{"formula": "Sr2ScInSe5", "sg": "#36", "xc": "r²SCAN+rVV10", "linear pressure coefficient of Eg [meV/GPa]": -19.9, "calculated change in band gap per unit volumetric strain [eV]": 0.88, "incompressibility K [GPa]": 44.5}